Computed values

Crystal & Space group & Case & Theory & Remark & Result \\
\hline
bare TiN(100) vs. amorphous SiO$_2$ (4.1 OH nm⁻²) & - & initial uptake of (1-ethyl-1,4-cyclohexadiene)(ethylbenzene)ruthenium after the inhibitor pyridine (100 Pa; a full layer wherever it stays), precursor partial pressure 10 Pa & transition-state theory on optB88-vdW//r²SCAN+rVV10 (no better than guessing on published processes) & r2SCAN+rVV10 missed its lab check on sticking probabilities; first steps on ideal surfaces, not a film's selectivity; one patch of a glass that a learned potential made; the limits are for a further step that takes 1 s or no time; the reference surface relaxed to a lower form; the slab has a lower form; this approach missed its lab check on selectivity; uptake on SiO2 is rough; uptake on TiN(100) may be too low & lower end of the estimated range of log10 of the TiN(100) versus SiO$_2$ uptake-rate ratio at 250 °C -57.4; lower end of the estimated range of log10 of the TiN(100) versus SiO$_2$ uptake-rate ratio at 350 °C -49.0; log10 of the TiN(100)/SiO$_2$ uptake rate ratio, upper limit, at 250 °C -52.8; log10 of the TiN(100)/SiO$_2$ uptake rate ratio, upper limit, at 350 °C -43.1 \\
Si(CH$_3$)(OC(CF$_3$)(CHC(CF$_3$)(O)))* on Ru(0001) & - & - & rev-vdW-DF2 & - & shortest Si–Ru bond length between adsorbate and surface 2.35 Å; shortest C–Ru bond length between adsorbate and surface 2.12 Å; shortest O–Ru bond length between adsorbate and surface 2.21 Å; C–Si bond length in the adsorbate 1.87 Å; Si–O bond length in the adsorbate 1.68 Å; r$_{max}$(O–C), adsorbate-internal bonds 1.40 Å \\
bare m-ZrO$_2$($\bar{1}$11) surface & - & ligand transfer O* + Hhfac → O-H* + hfac*, which hands hfac to a top Zr atom (originally bonded to 6 O), 1.33 nm^2 surface supercell & r²SCAN+rVV10 & not checked against measurements & reaction energy relative to the separated reactants -2.54 eV; reaction energy (from the separated reactants to the product, in the surface's lowest form found) -3.04 eV \\
Cu & Fm$\bar{3}$m & strained along the (110) plane normal, no lateral cell relaxation & r2SCAN & past the first instability in r2SCAN & separation of the neighboring copper atoms pulled apart most under tensile loading to 51% strain 3.815 Å; separation of the neighboring copper atoms pulled apart most under tensile loading to 54% strain 3.891 Å; separation of the neighboring copper atoms pulled apart most under tensile loading to 57% strain 3.967 Å; separation of the neighboring copper atoms pulled apart most under tensile loading to 60% strain 4.043 Å; separation of the neighboring copper atoms pulled apart most under tensile loading to 63% strain 4.119 Å \\
N out-diffusion at the Al/Sc-terminated Al$_3$Sc(111) surface & - & 1.1 N/nm², most stable site at 2.15–4.3 Å depth → most stable site at depth ≤ 2.15 Å & rev-vdW-DF2 & not checked against measurements & overall energy barrier without zero-point correction 1.08 eV; ZPE correction to the activation energy -0.02 eV; attempt frequency ν$_0$ (T = 300 °C) 7.2e+12 s⁻¹ \\
Ge & - & F-C pair ($\mathrm{F_{i}}$–$\mathrm{C_{Ge}}$), ground-state structure at each charge state q & HSE06 & - & min eig(P$_{ij}$), elastic dipole tensor, q = -1, E$_F$ − E$_{VBM}$ = 0 (positive for expansion) -9.9 eV; middle eigenvalue of the elastic dipole tensor, charge state -1, E$_F$ at the valence band maximum (positive for lattice expansion) -9.1 eV; maximum principal elastic dipole, charge -1, E$_F$ − E$_{VBM}$ = 0 (positive for expansion) -8.7 eV \\
hydroxylated monoclinic HfO2(-111), with 2.3 terminal OH and 2.3 bridging OH per nm² & - & surface O atom (bonded to 3 Hf, and to Zr of the adsorbate; 1.3 Å below the adsorbate-free surface's top heavy atom) beside the adsorbed product of the step O-H* + Zr(NMe2)4 → O-Zr(NMe2)3* + HNMe2, coverage 0.76 per nm² & HSE06 ΔSCF on r²SCAN+rVV10 geometries & its lab check passed, but had no case like this; the product may have lower forms & O 1s core ionization energy (relative to the vacuum level of the surface with no adsorbate, calibrated using one experimental peak) 535.11 eV; O 1s BE shift from the substrate signal -0.09 eV \\
thermally activated (plasma-free) ALD of CoSi on CoSi(100) exposing both Co and Si, exposures in the order Co(CO)$_3$(NO), SiCl$_4$, H$_2$ & - & doses: 10 Pa for 2 s then 100 Pa for 10 s then 100 Pa for 10 s, with 5 s purges & a mean-field microkinetic model on rev-vdW-DF2 (worse than guessing on published processes) & this model missed its lab check; growth from the precursor alone may be false; the model has no sink for the precursor's carbon, so any that stays limits growth; saturation is unsure, as dense layers rebuild the surface; no growth of CoSi, with solid Si3N4 favoured; that may be false, as this functional puts deposition too far uphill & net Co GPC at 100 °C 0.00 atoms/nm²; net Si GPC at 100 °C 0.00 atoms/nm² \\
LuAu3Al7 & R-3c & r2SCAN structure & HSE06 + Boltzmann transport with a constant mean free path & the same calculation in r2SCAN missed its lab check; so anisotropic that a polycrystal's value can lie far from the mean & ordinary low-field Hall coefficient R$_H$ for B ∥ a at 295 K (negative for electrons) 11.5 ×10⁻¹⁰ m³/C; 295 K low-field ordinary Hall coefficient (B along c, electrons negative, holes positive) 4.87 ×10⁻¹⁰ m³/C; ordinary Hall effect (OHE) coefficient averaged over orientations at 295 K (weak field, negative for electrons) 9.30 ×10⁻¹⁰ m³/C \\
fluorinated β-Ga2O3(010), with 11.6 F per nm² & - & ligand transfer F* + SiHCl(CH3)2 → Cl* + SiHF(CH3)2, which hands Cl to a top Ga atom (originally bonded to 3 F and 2 O), 1.37 nm² cell & r²SCAN+rVV10 & not checked against measurements; the ligand ends on another atom; the surface is metastable, as it has a lower form & reaction energy ΔE = E(separated products) − E(separated reactants) -0.72 eV \\
gaseous SnCl3(NHtBu) & - & - & PBE0-D3(BJ) & - & shortest Sn-Cl bond in the coordination sphere of the central atom 2.307 Å; maximum centre–ligand Sn–Cl bond distance 2.319 Å; Sn-N bond distance, center to ligand 1.991 Å; IAO atomic charge at the Sn center 1.34 e; net Bader charge on the Sn center 2.08 e \\
AlCl3 adsorbed on the hydroxylated α-Al2O3 (0001) surface (15.3 bridging OH nm⁻²) & - & coverage 0.73 × 10¹⁴ cm⁻², molecular state & r²SCAN+rVV10 & - & total Bader charge summed over the adsorbate atoms, net of nuclear charge 0.04 e; adsorption-induced vacuum level shift 1.21 eV \\
bare C54-TiSi2(001) & - & reaction [C4H9S]* + MoCl5 → Cl* + [C4H9S]MoCl4 at a full inhibitor layer of butanethiol (bound by BuSH → C4H9S* + H*; 5.1 per nm²), 1.57 nm² cell, gas at 10 Pa & transition-state theory on rev-vdW-DF2//r²SCAN+rVV10 & not checked against measurements; each molecule is taken to wait as the bound ion; from a constrained structure, not a true saddle; other bonds change too; the slab has a lower form; with estimated vibrations & log10 k$_r$ (reverse reaction, k$_r$ in s⁻¹) at 400 °C 0.0; log10 of the reactive sticking probability at 400 °C -9.7 \\
InGaZnO$_4$ (space group R3m) with 6.25% Nb substitution on the Ga sublattice (7.7×10²⁰ cm⁻³) & - & layered Ga/Zn ordering, periodically repeated neutral impurities of C$_s$ symmetry, r2SCAN lattice of the pure host crystal, spin-orbit coupling not included & TASK on r²SCAN geometries & not checked against measurements; another form is close in energy, and other methods may prefer it & Fermi energy measured from the bottom of the conduction band for rigid filling of the undoped host bands with as many electrons 0.918 eV; density of states at E$_F$ with the host bands unperturbed and E$_F$ shifted to give the same electron concentration 1.5e+21 per eV per cm³ \\
aqueous conversion of [SbF2(OH)(H2O)2] (square pyramidal, singlet) to [SbF2(OH)(H2O)] (seesaw, singlet) & - & balanced with H2O(l) & ωB97M-V/SMD//B3LYP-D4 with 12 explicit outer waters and a learned potential's vibrations & not checked against measurements; unsure by about 10 kJ/mol; a structure keeps a stray imaginary mode & standard free energy change ΔG° at 25 °C 13.0 kJ mol⁻¹ \\
Ir/TiN/Ir via interface, fcc Ir(111) on both sides, with 7 atomic planes of N-terminated rock-salt TiN(111) & - & lowest layer named first, shared in-plane supercell holding 16:13:16 surface cells, peak strain 0.5%, angle between close-packed rows across the lower interface 14°, across the upper 14°, metal on the two sides in twinned orientations & PBEsol + Landauer transport & the same calculation in r2SCAN missed its lab check on sharp joins of pure metals; an idealized interface; a lower structure may exist & area-specific resistance 2.03 fΩ m²; mean reflection coefficient for electrons 79.5 %; conductance per area from the Landauer formula 0.3905 ×10¹⁵ S/m² \\
wurtzite ZnO & P63mc & Mg on Zn's site next to a vacancy of Zn, charge 0, spin 1, about C1 symmetry, nucleus: Zn with 4 O at 1.94 to 2.00 Å, 3.97 Å from the atom with the most spin & HSE06 & the isotropic part lacks core polarization & principal component of A(⁶⁷Zn) with the smallest absolute value -8.69 MHz; zinc-67 hyperfine interaction along the principal axis of intermediate coupling strength -9.14 MHz; zinc-67 hyperfine interaction along the principal axis of strongest coupling -11.8 MHz \\
reaction Co(Me-amd)* → Co(CH3NC(CH3)NCH2)* + H* on Co(0001) & - & Me-amd: N,N'-dimethylacetamidinate & optB88-vdW//rev-vdW-DF2 & this method puts whole depositions too far uphill & ΔE$_r$ (each adsorbed species calculated separately) -0.21 eV \\
pre-reaction complex of the gas-phase protolysis MoCl$_4$ + CH$_3$OH → Mo(CH$_3$O)Cl$_3$ + HCl & - & total spin 1 & PW6B95-D3(BJ)//ωB97X-D3(BJ) & not checked against measurements & ΔH_298 with respect to the isolated reactants -70.2 kJ mol⁻¹ \\
the gas-phase reaction [Hf(SMe)4]2 → 2 Hf(SMe)4 & - & - & ωB97M(2)//PBE0-D3(BJ) & not checked against measurements & enthalpy change of dissociation at 298 K 192.6 kJ mol⁻¹ \\
Al(CH3CH(CH2)CH3)2(ad) + TiI4(ad) → Al(CH3CH(CH2)CH3)2I(ad) + TiI3(ad) on γ-TiAl(110) (Al-terminated) & - & - & harmonic transition-state theory on r²SCAN+rVV10//rev-vdW-DF2 & the same calculation in rev-vdW-DF2 missed its lab check on barriers; the energy of spin polarization is rev-vdW-DF2's; the program warned about an electronic state; close to its periodic image, so may depend on the cell's size; no saddle was found on the path; the slab's lower magnetic state isn't used & log10(k$_{rev}$/s⁻¹) at 300 °C, per site at unit coverages 0.1 \\
Cu(dmap) adsorbed on Al-terminated θ-CuAl2(001) & - & dmap: 1-dimethylamino-2-propoxide & RPBE//rev-vdW-DF2 & the same calculation in rev-vdW-DF2 missed its lab check & formation energy E$_f$ with respect to solid copper and gaseous CH$_4$, H$_2$O, NH$_3$ and H$_2$ 4.87 eV \\
antiparallel bilayer of H-MoTe2 in AbA BaB stacking & - & site order: bottom to top, uppercase = anion & HSE06 on r²SCAN+rVV10 geometries & not checked against measurements & calculated electronic band gap 1.5 eV \\
MoO(NH$_3$)Cl* dissociation to MoOCl* + NH$_3$* on β-Mo$_2$N(001) (Mo/N termination) & - & - & harmonic transition-state theory on optB88-vdW//rev-vdW-DF2 & the same calculation in rev-vdW-DF2 missed its lab check on barriers & log10 of the forward rate constant in s⁻¹ at 200 °C 7.3; log10 of the forward rate constant in s⁻¹ at 300 °C 8.4; log10 of the forward rate constant in s⁻¹ at 400 °C 9.1 \\